Computed values

When a neutral Ni-on-Y antisite defect (Ni_{Y}) in MgYNi4 (F-43m, no. 216) (24-atom cell, chemical potentials of the pure elements) is calculated with r2SCAN, the formation enthalpy is 2.69 eV. We ran rVV10 on Al substituting for Sn (4-fold site) in SnS (Amm2) (4.17% Al) and found that its N(E) within ~0.4 eV of EF is 0.127 states/eV per atom. When V6CrOs3Ru2 (Immm) is calculated with r2SCAN, the bulk modulus B0 is 288 GPa. We ran SOGGA on Na3AuO2 (P4_2/mnm, no. 136) (remark: doubtful: it includes the strain energy of another functional's geometry) and found that its ΔEf is -1.03 eV per atom. We ran HSE06+D3 on an isolated sheet of CoAsO4 (C2/m, no. 12) (thickness 1 layer) and found that its ionization energy is 9.57 eV. We ran PBEsol+SOC on the neutral Si vacancy (V_{Si}) (site 1 of 2) in TiSi3O8 (C2, no. 5) (supercell of 24 atoms) and found that its computed widest band gap in the vicinity of the Fermi level is 3.188 eV and its computed energy of the lowest unoccupied state relative to the highest occupied state is 0.263 eV. We ran r2SCAN on La3Ni4Ga2 (C2/m, no. 12) and found that its closest atom–atom distance is 2.429 Å. We ran PBEsol on an I substitutional on Te (I_{Te}) (site 1 of 2) in CdZn7S6Te2 (P3m1, no. 156) (I doping level: 25%) (remark: doubtful) and found that its cell spin magnetic moment is 0.087 μB and its largest local magnetic moment (spin contribution) is 0.020 μB. When the (110) facet of L21 ScPt2In (6.9 Å thick layer) is calculated with r2SCAN, the average nearest-neighbour interatomic distance is 2.745 Å, the slab thickness between the outermost nuclei is 5.017 Å and the closest atom–atom distance is 2.664 Å. When a Bi substitutional on Si (Bi_{Si}) in chalcopyrite zinc silicon diphosphide (site fraction 1/8) is calculated with SevenNet-0 (machine-learned potential), the ΔE_sub is 1.78 eV. When an Ir substitutional on Hf (Ir_{Hf}) in hexagonal hafnium diboride (site fraction 1/8) is calculated with r2SCAN, the N(E) within ~0.4 eV of EF is 0.189 states/eV per atom. We ran r2SCAN on the (111) surface of Y6In2N (Fm-3m) (5.5 Å film) and found that its N(E) within ~0.2 eV of EF is 1.230 states/eV per atom.